Computed values

Task: estimate the DFT (PBEsol) result for PtCo$_{3}$Ge$_{4}$ [No. 6].
Answer: cell volume per atom 13.6 A^3/atom

Q: What does DFT (PBEsol) give for TaHfW$_{2}$N$_{4}$ [No. 8]?
A: The cell volume per atom is 10.5 A^3/atom.